Simulation summary

- Hf2N2S in P-3m1, #164: G0W0@r2SCAN calculated difference between the direct and fundamental G0W0 band gaps without excitonic effects 1.14 eV
- Hf2Sn in Pnma, #62: r2SCAN meta-GGA calculated electronic band gap 0.0 eV
- Ag16Cd7Ge8WTe8Se24 in P1, #1: r2SCAN+rVV10 incompressibility 33 GPa
- Cu2ZnGeTeS3 in Cm, #8: HSE06 hybrid DFT calculated direct gap Eg^dir 1.13 eV, calculated Eg^SOC 1.10 eV
- Nb18Al6C12O in P-62m, #189, NSP calculation: r2SCAN meta-GGA E_form -0.7 eV atom⁻¹
- La2Y3Ru2 in C2/m, #12: r2SCAN meta-GGA atomic volume 28 A^3/atom
- YPt3Al2 in P63/mmc, (0001) surface, sites: 1: RPA, on RPBE's structures E_ads(F) from the RPA -2.77 eV
- Mg3ZnO4 in Pm-3m, #221: HSE06 hybrid DFT calculated electronic band gap 4.2 eV